{"formula": "Ir thermal ALD on Ir(111) with IrCl(CO)3 as the precursor and CH3OH as the co-reactant", "case": "doses: 10 Pa for 2 s then 100 Pa for 10 s, with 5 s purges", "xc": "a mean-field microkinetic model on r2SCAN+rVV10//rev-vdW-DF2 (worse than guessing on published processes)", "remark": "this model missed its lab check; the model has no sink for the precursor's carbon, so any that stays limits growth; unlimited, CVD-like growth from an endless supply of gas, with solid C favoured", "net Ir growth per cycle (400 °C) [atoms/nm²]": 77}